With PBE+D3, we obtain for a neutral Li vacancy (11-fold site) in Li3Bi (P63/mmc) (24-atom cell) a calculated electronic gap between occupied and empty levels of 0.000 eV. Calculations on the (110) facet of Nb$_2$WMo$_2$ (C2/m) (4.2 Å thin film) with PET-MAD-S 1.6 (machine-learned potential) yield a γ$_{surf}$ of 2.88 J m-2. With DFT-PBEsol, we obtain for a neutral missing W atom (next to 4 Mo, 4 Nb and 6 W) in Nb$_2$W$_3$Mo$_2$ (R3m) (supercell size: 28 atoms, reference: pure elements) a ΔE$_f$ of 3.70 eV. With DFT-PBEsol, we obtain for the (10$\bar{1}$0) facet of SrAs (P$\bar{6}$2m) (7.1 Å thin film) a work function of 2.92 eV. With DFT-PBEsol, we obtain for the (010) facet of TiIrO$_4$ (Cmmm) (6.4 Å thin film) a calculated VBM–CBM gap of 0.00 eV. Calculations on SrPbS$_2$O$_6$ (Pm) with SevenNet-l3i5 (machine-learned potential) yield an E$_f$ of -1.74 eV/atom. Calculations on the (110) surface of rutile TiO2 (P42/mnm) (9.6 Å film) with DFT (LDA) yield a CBM depth below vacuum of 6.26 eV. Measurements on TiO2 (rutile, P42/mnm) find an electron affinity of 4 eV (single crystal, vacuum-reduced n-type, derived using Au work function 4.9 eV, Au Schottky barrier height). Calculations on Ge at the Sb position (site 1 of 2) in a sheet of ordered BiSbS$_{1.5}$Te$_{1.5}$ (1 of 4 replaced) with PW91 (remark: doubtful: it includes the strain energy of another functional's geometry) yield a substitutional energy of 0.61 eV.